{"formula": "LaGa2", "sg": "I41/amd, #141", "xc": "r2SCAN", "lanthanum 5d density of states at the Fermi energy per eV per lanthanum atom": 0.95, "lanthanum 4f density of states at the Fermi energy per eV per lanthanum atom": 0.074, "gallium 4s density of states at the Fermi energy per eV per gallium atom": 0.013, "gallium 4p density of states at the Fermi energy per eV per gallium atom": 0.32}
{"formula": "SrAg5Zn7", "sg": "Imm2, #44", "xc": "r2SCAN", "strontium 4d density of states at the Fermi energy per eV per strontium atom": 0.95, "silver 4d density of states at the Fermi energy per eV per silver atom": 0.048, "zinc 3d density of states at the Fermi energy per eV per zinc atom": 0.006}
{"formula": "FePdGa2", "sg": "P4/mmm", "xc": "r2SCAN", "iron 3d density of states at the Fermi energy per eV per iron atom": 0.64, "palladium 4d density of states at the Fermi energy per eV per palladium atom": 0.16, "gallium 4s density of states at the Fermi energy per eV per gallium atom": 0.032, "gallium 4p density of states at the Fermi energy per eV per gallium atom": 0.15}
{"formula": "CaMg3Zn4", "sg": "Pmma, #51", "xc": "r2SCAN", "calcium 3d density of states at the Fermi energy per eV per calcium atom": 0.78, "zinc 3d density of states at the Fermi energy per eV per zinc atom": 0.006}
{"formula": "Fe6Si", "sg": "R-3m, #166", "xc": "r2SCAN", "iron 3d density of states at the Fermi energy per eV per iron atom": 0.63, "silicon 3p density of states at the Fermi energy per eV per silicon atom": 0.23}
{"formula": "Mo2GaB", "sg": "P63/mmc", "xc": "r2SCAN", "molybdenum 4d density of states at the Fermi energy per eV per molybdenum atom": 0.87, "gallium 4s density of states at the Fermi energy per eV per gallium atom": 0.002, "gallium 4p density of states at the Fermi energy per eV per gallium atom": 0.13, "boron 2p density of states at the Fermi energy per eV per boron atom": 0.033}
{"formula": "Ba2MgPd4Sb3", "sg": "P-4m2, #115", "xc": "r2SCAN", "barium 5d density of states at the Fermi energy per eV per barium atom": 0.53, "palladium 4d density of states at the Fermi energy per eV per palladium atom": 0.33, "antimony 5s density of states at the Fermi energy per eV per antimony atom": 0.028, "antimony 5p density of states at the Fermi energy per eV per antimony atom": 0.60}
{"formula": "CaAu4Si2", "sg": "Cmmm, #65", "xc": "r2SCAN", "calcium 3d density of states at the Fermi energy per eV per calcium atom": 0.41, "gold 5d density of states at the Fermi energy per eV per gold atom": 0.097, "silicon 3p density of states at the Fermi energy per eV per silicon atom": 0.37}
{"formula": "ZrW5Mo6", "sg": "Immm, #71", "xc": "r2SCAN", "zirconium 4d density of states at the Fermi energy per eV per zirconium atom": 0.20, "tungsten 5d density of states at the Fermi energy per eV per tungsten atom": 0.25, "molybdenum 4d density of states at the Fermi energy per eV per molybdenum atom": 0.46}
{"formula": "La2Au2As3", "sg": "C2/m, #12", "xc": "r2SCAN", "lanthanum 5d density of states at the Fermi energy per eV per lanthanum atom": 0.019, "lanthanum 4f density of states at the Fermi energy per eV per lanthanum atom": 0.012, "gold 5d density of states at the Fermi energy per eV per gold atom": 0.009, "arsenic 4s density of states at the Fermi energy per eV per arsenic atom": 0.002, "arsenic 4p density of states at the Fermi energy per eV per arsenic atom": 0.023}
{"formula": "Sc5Zr4Ag", "sg": "P4/mmm, #123", "xc": "r2SCAN", "scandium 3d density of states at the Fermi energy per eV per scandium atom": 0.84, "zirconium 4d density of states at the Fermi energy per eV per zirconium atom": 1.03, "silver 4d density of states at the Fermi energy per eV per silver atom": 0.034}
{"formula": "V5Mo4Rh", "sg": "P4/mmm, #123", "xc": "r2SCAN", "vanadium 3d density of states at the Fermi energy per eV per vanadium atom": 0.71, "molybdenum 4d density of states at the Fermi energy per eV per molybdenum atom": 0.40, "rhodium 4d density of states at the Fermi energy per eV per rhodium atom": 0.72}
{"formula": "AgF", "sg": "P21/m, #11", "xc": "r2SCAN", "silver 4d density of states at the Fermi energy per eV per silver atom": 0.044, "fluorine 2p density of states at the Fermi energy per eV per fluorine atom": 0.021}
{"formula": "SrLa2AlO", "sg": "P4/mmm, #123", "xc": "r²SCAN+rVV10", "strontium 4d density of states at the Fermi energy per eV per strontium atom": 0.35, "lanthanum 5d density of states at the Fermi energy per eV per lanthanum atom": 0.69, "lanthanum 4f density of states at the Fermi energy per eV per lanthanum atom": 0.068, "aluminum 3p density of states at the Fermi energy per eV per aluminum atom": 0.045, "oxygen 2p density of states at the Fermi energy per eV per oxygen atom": 0.013}
{"formula": "ordered Zr1.5Ti0.5Cu", "sg": "P4/mmm, #123", "xc": "r2SCAN", "zirconium 4d density of states at the Fermi energy per eV per zirconium atom": 1.14, "titanium 3d density of states at the Fermi energy per eV per titanium atom": 1.11, "copper 3d density of states at the Fermi energy per eV per copper atom": 0.14}
{"formula": "Hf6Zr2Mn", "sg": "P-62m, #189", "xc": "r2SCAN", "hafnium 5d density of states at the Fermi energy per eV per hafnium atom": 0.73, "zirconium 4d density of states at the Fermi energy per eV per zirconium atom": 0.63, "manganese 3d density of states at the Fermi energy per eV per manganese atom": 0.34}